r²SCAN+rVV10 run on K2Cu2Te5 (potassium copper telluride) [Cmcm] finished: D_calc = 5.37 g/cm³, ΔE vs. competing phases = 7 meV per atom, energy of cohesion = 3.02 eV per atom, DOS at E_F = 0.07 per eV per atom
r2SCAN run on Pr3PdPt2Al3 [P-62m] finished: D_calc = 8.63 g/cm³, ΔE vs. competing phases = 31 meV per atom, DOS at E_F = 0.62 per eV per atom
r2SCAN run on LaCuOS [P4/nmm] finished: D_calc = 6.15 g/cm³, ΔE vs. competing phases = -21 meV per atom, energy of cohesion = 5.67 eV per atom; vs experiment: density 6.14 g/cm³ (measured density)
r²SCAN+rVV10 run on SnGe2O6 [C2/c] finished: D_calc = 5.09 g/cm³, ΔE vs. competing phases = 109 meV per atom, energy of cohesion = 5.00 eV per atom